Computed values

Within r2SCAN, In$_5$Zr$_2$ (P4/mbm, no. 127) is found to have a K$_0$ of 78 GPa.